First-principles data

[DFT-HSE06] CaZnTeO5 (C2/c), neutral Zn vacancy, 32-atom cell, from the pure elements (remark: doubtful: it includes the strain energy of another functional's geometry): formation energy = 7.63 eV
[DFT-r2SCAN] Zr4NbN4 (I4/m): formation energy = -1.69 eV per atom
[DFT (LDA)] CsMoO3(110) surface (P21/m), 8.0 Å thick film: ionization potential = 3.47 eV
[DFT (LDA)] CrAs2 (C2/m): density of states within about 0.2 eV of the Fermi level = 0.506 states/eV per atom
[MACE-MPA-0 (machine-learned potential)] Zr4GaC (P4/mcc): bulk modulus = 113 GPa
[DFT-PBEsol] Cs2KMoBr4Cl2 (I4/mmm) (remark: doubtful: the cell and its end members may not have kept one structure): energy of mixing from Cs2KMoBr6 and Cs2KMoCl6 in the Fm-3m structure = 2.065 meV/atom
[DFT-r2SCAN] ZrAuIn (P63mc), Hf substituting for Zr, 1 in 12: density of states within about 0.4 eV of the Fermi level = 0.293 states/eV per atom
[DFT-PBEsol] KPtF6 (R-3m): density of states within about 0.2 eV of the Fermi level = 1.380 states/eV per atom, shear modulus (Hill average) = 7.43 GPa, Young's modulus (Hill average) = 19.55 GPa, elastic constant C11 = 29.42 GPa, elastic constant C12 = 15.77 GPa, elastic constant C13 = 9.07 GPa